compound  case  method  remark  ¹⁷O quadrupole coupling constant (C_Q) [MHz]
amorphous In-Ga-Zn oxide (In:Ga:Zn = 2:3:1)  O atom (bonded to 1 In and 2 Ga at 1.86 to 2.23 Å), defect-free, quenched sample 6  LAK on r2SCAN geometries  such values missed their lab check; a learned potential made the glass  4.84